{"compound": "ordered Zr0.75Ti0.25O2", "space_group": "P-43m", "system": "(001) biaxial strain, ε = -1.2%", "method": "MN15-L", "remark": "doubtful", "mean electron mass [electron masses]": 2.74}